DFT results

Q: What does HSE06@PBE give for tetragonal AlGa2P3 in No. 119 (biaxial ε_∥ = +3%, (001) plane)?
A: The calculated minimum direct energy gap is 2.011 eV.

Task: estimate the HSE03 result for wurtzite AlN in P63mc.
Answer: calculated minimum direct energy gap 5.310 eV
When it is measured, the band gap is 6.28 eV (hexagonal, 0 K).

Q: What does DFT-PBE give for LaLuO3 in P3m1 (+1.6% uniaxial strain along [0001])?
A: The energy difference ΔE with respect to the unstrained lattice is 1.111 meV atom⁻¹ and the longitudinal stress in uniaxial tension (+) or compression (−) is 1.692 GPa.

Q: What does DFT-r2SCAN give for trigonal WZrS3Se in No. 156 (remark: doubtful: it includes the strain energy of another functional's geometry)?
A: The heat of formation is -1.05 eV per atom.

Q: What does DFT-PBEsol give for monoclinic Ga4SbP3As2 in No. 8 (biaxial ε_∥ = +1%, (001) plane)?
A: The longest Ga–neighbour distance in the first coordination sphere is 2.489 Å and the strain along the (001) plane normal is -0.930 %.

Q: What does HSE06@PBE give for monoclinic Ge4N4OS in No. 8?
A: The calculated energy band gap is 4.12 eV.

Q: What does PBE+D3(BJ) give for rhombohedral As2Te2S in No. 160 (remark: without LO-TO splitting)?
A: The highest-frequency Γ mode without LO–TO splitting is 230 cm^-1.

Q: What does DFT-HSE06 give for orthorhombic ThZnSe3 in No. 63 (in the ThMnSe3 lattice)?
A: The calculated energy band gap is 1.67 eV.

Task: estimate the PBE+D3(BJ) result for rhombohedral PbGeP2 in No. 160.
Answer: mean atomic volume 27.0 Å3/atom

Task: estimate the vdW-DF2 result for cubic RbKCd2F6 in No. 225 (remark: doubtful).
Answer: hole effective mass (harmonic mean over directions) 1.044 mₑ

Task: estimate the DFT-PBE result for Ta3Sn in Pm-3n (+2.4% biaxial strain in the (001) plane, other dimensions held).
Answer: DOS within ~0.2 eV of E_F 1.126 states/eV per atom, energy difference ΔE with respect to the unstrained lattice 26.90 meV atom⁻¹ and mean in-plane stress σ_∥ (positive = tensile) 9.006 GPa

Task: estimate the DFT-PBEsol result for MgZn2-type ScFe2 (ferromagnetic configuration).
Answer: DOS within ~0.4 eV of E_F 0.950 states/eV per atom, spin polarization near E_F 2.74 % and highest spin magnetic moment among all atomic sites 1.482 Bohr magnetons